Al4PAs2Sb (Pm) by MACE-MPA-0 (machine-learned potential) => Hill-averaged shear modulus GH 34.31 GPa, E_Hill 89.44 GPa